1. scandium lead carbide Sc3PbC (Pm-3m): anisotropic Eliashberg theory in PBEsol critical temperature within the anisotropic Migdal–Eliashberg formalism 0.0 K
2. LiMgGa2 intermetallic (I4/mmm), wavelength: 207, thickness: 10: r2SCAN CIELAB b* 1, CIELAB chroma C*_ab 6, solar-weighted absorptance of a planar surface 17 %, T_vis (daylight, 10 nm thick film) 30 %, width of the spectral range with hyperbolic behavior 0.00 eV, 207 nm reflectivity contrast between light polarizations 5 points